{"compound": "AuSr2P", "space_group": "No. 166", "method": "DFT (PBEsol)", "E_form [eV atom⁻¹]": -0.83}
{"compound": "InAgMg2Se4", "space_group": "No. 8", "method": "Hartree-Fock", "average volume per atom [Å^3/atom]": 29.3}
{"compound": "Sc2RbCl7", "space_group": "No. 65", "system": "+3% equibiaxial strain in (001)", "method": "DFT (r2SCAN)", "average volume per atom [Å^3/atom]": 27.8}
{"compound": "InAl3NPAs2", "space_group": "No. 38", "method": "DFT (r2SCAN)", "nearest-neighbor distance averaged over In atoms [Å]": 2.441}